With HSE, we obtain for Ni on Si's site in 4H-SiC in P63mc (4H polytype, charge -1, spin 3/2, on the hexagonal site of Si, about C3v symmetry, nucleus: C with 4 Si at 1.88 to 1.89 Å, 4.75 Å from the atom with the most spin, mean of 3 alike) a principal ¹³C hyperfine coupling constant of smallest magnitude of 2.67 MHz, a ¹³C hyperfine principal value A_2 (intermediate in magnitude) of 2.73 MHz, a largest-magnitude principal value of the ¹³C hyperfine tensor of 4.76 MHz and a core contribution to A_iso(¹³C) of -0.54 MHz.
Calculations on Mg on a lattice site in diamond (C) (charge +1, spin 3/2, about Td symmetry, nucleus: C with 3 C at 1.49 Å and 1 Mg at 1.87 Å, with the most spin, mean of 4 alike) with HSE yield a principal ¹³C hyperfine coupling constant of smallest magnitude of 2.28 MHz, a ¹³C hyperfine principal value A_2 (intermediate in magnitude) of 2.28 MHz, a largest-magnitude principal value of the ¹³C hyperfine tensor of 58.6 MHz and a core contribution to A_iso(¹³C) of -22.2 MHz.